Computed values

Cs2LiIrCl6 (P-3m1); r2SCAN+rVV10; ΔHf -1.75 eV atom⁻¹
RbIn2AcCl6 (R3); r2SCAN+rVV10; energy spacing of the two uppermost valence bands 0.19 eV
CsK2UF8 (I4/mmm); r2SCAN+U; nearest-neighbour bond length d(U–F) 2.20 Å; nearest-neighbour bond length d(K–F) 2.74 Å; nearest-neighbour bond length d(Cs–F) 2.97 Å
Ca2Al3O5(OH)3 (Cmce); r2SCAN shifted to the HSE06 gap; na(589 nm) 1.62; index of refraction along b at a wavelength of 589 nm 1.63; refractive index along the c axis at 589 nm 1.63; vs lab value: Ca2Al3O5(OH)3 (orthorhombic): refractive index 1.627 (at 589 nm, mean index)